DFT results

Task: estimate the r²SCAN+rVV10 result for InMe3 adsorbed on bare amorphous Al2O3 (non-dissociative adsorption, θ = 0.90 nm⁻²) (remark: partly dissociated, with a bond stretched by over 18%; one small patch, and a learned potential made the glass; at best metastable, as a reacted form is lower in r2SCAN+rVV10).
Answer: d_min(In_ads-O_surf) 2.19 Å, d_min(C_ads-Al_surf) 2.02 Å and largest change in In–C bond distance upon adsorption 0.549 Å